First-principles data

Within rev-vdW-DF2, the reaction Ir(hfac)(CO)* → Ir(hfac)* + CO* on Ir(111) (hfac: hexafluoroacetylacetonate) is found to have a dTS(Ir-C), breaking bond of 2.72 Å, a rigid-slab imaginary frequency at the first-order saddle point, given as a positive number of 50 cm-1, a total net Bader charge of the adsorbed species in the TS geometry of -0.16 e and a ΔE_ZPE‡ for the forward reaction of 0.02 eV.

Within rev-vdW-DF2, the elementary step Ir(CH₂CHCH₂)₂(CH₂CHCH)* → Ir(CH₂CHCH₂)₂* + CH₂CHCH* on IrAl(110) with mixed Al/Ir termination is found to have a dTS(Ir-C), breaking bond of 2.82 Å, a rigid-slab imaginary frequency at the first-order saddle point, given as a positive number of 79 cm-1, a total net Bader charge of the adsorbed species in the TS geometry of -1.50 e and a ΔE_ZPE‡ for the forward reaction of -0.05 eV.

Within rev-vdW-DF2, the reaction Ir(CO)* → Ir* + CO* on Si-terminated IrSi(011) (axes b < a < c) is found to have a dTS(Ir-C), breaking bond of 2.64 Å, a rigid-slab imaginary frequency at the first-order saddle point, given as a positive number of 122 cm-1, a total net Bader charge of the adsorbed species in the TS geometry of -1.07 e and a ΔE_ZPE‡ for the forward reaction of -0.03 eV.